Calculations on the band of the antisymmetric C-H stretch of CH3 bonded to Si (6 modes per cell) at the reacting site after the step N-H* + SiMe3(NMe2) → N-SiMe3* + HNMe2 on NH₂-functionalized (101) face of α-cristobalite SiO₂ (4.9 groups/nm²) (1.6 nm² per periodic cell) with rev-vdW-DF2 (remark: one of several forms of this termination; the product may have lower forms) yield an average length of the stretching bonds of 1.103 Å.
With GGA-PBEsol, we obtain for the band of the antisymmetric C-H stretch of CH3 bonded to N (the lower in wavenumber of 2 such; one mode per cell) at the reacting site after the step Hf(NEtMe)4 → Hf(NEtMe)3* + NEtMe* on p(2×2) asymmetric-dimer phase of bare Si(100) (1.2 nm² per periodic cell) (remark: the product may have lower forms) an average length of the stretching bonds of 1.112 Å.
Calculations on the band of the antisymmetric N-H stretch of NH2 bonded to Mo (one mode per cell) at the reacting site after the step N-MoCl4* + NH3 → N-MoCl3(NH2)* + HCl (earlier: MoCl5 binds at N-H and loses Cl as HCl; one surface proton had also moved) on β-Si₃N₄(0001) with NH₂ and NH coverages of 6.0 and 6.0 nm⁻² (1.5 nm² per periodic cell) with rev-vdW-DF2 (remark: the product may have lower forms) yield an average length of the stretching bonds of 1.023 Å.